alpha-quartz SiO2, O self-interstitial neighboring a Hf-for-Si substitution (O_i–Hf_Si), charge +2, spin 1, about C1 symmetry, nucleus: Hf with 6 O at 1.89 to 2.62 Å, part of the defect, 3.44 Å from the atom with the most spin by PBEsol on HSE06 geometries -> Voronoi atomic spin population ρ 0.000 electrons
Al(CH3)2Cl* → Al(CH3)2* + Cl* on D0₂₃-ZrAl3(110), Al-terminated by rev-vdW-DF2 (remark: this method missed its lab check) -> forward activation barrier from the adsorbed reactant 0.11 eV, energy of the activated complex relative to the reactant in the gas phase -1.35 eV
W substituting for Ru at the Σ5 (210)[001] symmetric tilt grain boundary in CsCl-type RuAl, substituting on the most compressed Ru site, one solute atom per 1.19 nm² by r²SCAN (remark: not checked against measurements) -> E_seg vs. substitutional solute in bulk RuAl (E_seg < 0: segregation favored) 0.16 eV
HfO2/SiO2 on Si0.75Ge0.25(001) strained to Si, O atom (bonded to 2 Si at 1.61 to 1.64 Å with an angle of 158°; 2.2 Å from the defect's centre; at the Si0.75Ge0.25/SiO2 interface at the channel's lower face) at a Si dangling bond (backed by two Ge and one O) with added S (charge -1; 0.9 Å into the amorphous SiO2 from the Si0.75Ge0.25/SiO2 interface at the channel's lower face) in a stack by HSE (remark: one small model of the interface; the alloy is an ordered stand-in) -> q_IAO(O) in the ground state -0.91 e
Ni adatom on Ni/Si-terminated δ-Ni2Si(011), ideal cut, lowest-energy termination by GGA-PBEsol (remark: not checked against measurements; may depend on the cell's size; may not be converged with the cell's size; this ideal face wouldn't be stable in equilibrium) -> effective formation energy at 300 °C relative to the stoichiometric bulk crystal -0.43 eV
the reaction BH3* → BH2* + H* on Mo(110) precovered with 6.2 I per nm², 1.12 nm² cell by harmonic transition-state theory on RPBE//rev-vdW-DF2 -> log₁₀ of the forward rate constant kf (s⁻¹) at 200 °C 12.3, log₁₀ of the forward rate constant kf (s⁻¹) at 300 °C 12.5, log₁₀ of the forward rate constant kf (s⁻¹) at 400 °C 12.6, log10(k_rev/s⁻¹) at 300 °C, per site at unit coverages 8.9
CHCCHO(ads) → CHCCO(ads) + H(ads) on the Rh(100) surface by optB88-vdW//rev-vdW-DF2 (remark: the same calculation in rev-vdW-DF2 missed its lab check) -> forward activation barrier from the adsorbed reactant 0.86 eV, energy of the activated complex relative to the reactant in the gas phase -3.01 eV
hydroxylated (001) surface of anatase TiO2 with 4.7 terminal OH groups per nm², Mg atom (in C5H5Mg; bonded to 5 C, and to 3 O of the surface) of the adsorbed product of the step O-H* + MgCp2 → O-Mg(C5H5)* + CpH, coverage 0.78 per nm² by PBEsol ΔSCF on r²SCAN+rVV10 geometries (remark: not checked against measurements; the real surface's full reconstruction is left out; the product may have lower forms) -> Mg 2p3/2 core-level binding-energy shift relative to Mg with 10 C neighbours in gaseous bis(cyclopentadienyl)magnesium -1.16 eV
water-solvated [Sn(C2H3O2)2(OH)2(H2O)2] complex, octahedral, singlet, ligand bound by 2 carboxyl O; ligand, in any protonation state: acetate by B3LYP-D4/C-PCM with no outer waters -> O–H bond length for the most positively charged H 0.974 angstrom, vibrational zero-point energy 466.2 kJ mol⁻¹, coordination number of tin 6
gallium nitride GaN, interstitial F neighboring a Fe-for-Ga substitution (F_i–Fe_Ga), charge -1, spin 5/2, about Cs symmetry, nucleus: N with 3 Ga at 1.94 to 1.95 Å and 1 Fe at 1.98 Å, 1.98 Å from the atom with the most spin by PBEsol on HSE06 geometries -> isotropic part of the nitrogen-14 hyperfine tensor 3.51 MHz, ¹⁴N anisotropic hyperfine constant b (A∥ = a + 2b) 0.60 MHz, quadrupolar coupling constant CQ for nitrogen-14 -1.13 MHz, Voronoi atomic spin population ρ 0.153 electrons
Mo/o-HfO2/Mo stack in short circuit ((001)-oriented Pca2_1 film, (110)-oriented metal), 8 cation planes thick, bcc Mo strained to fit the film, abrupt single-domain model, polarization counted from cubic fluorite by PBEsol with a finer k-mesh on r²SCAN+rVV10 geometries (remark: the same calculation in r2SCAN+rVV10 missed its lab check; includes any change in the interface's bonding) -> n-type Schottky barrier for P away from the electrode relative to P toward it -0.44 eV
F_O defect in a-Ga-Zn-O (Ga/Zn = 1/2), at an O site originally bonded to Ga at 1.89 Å, Ga at 1.95 Å, Zn at 2.09 Å, Zn at 2.15 Å, Fermi level at the conduction band minimum, against ½F2 and ½O2 by DD-PBE0 (remark: a learned potential made the glass; not checked against measurements; one site in one model; may include the glass's own relaxation) -> E_f (q = +1) 0.18 eV, E_f (q = -1) -0.51 eV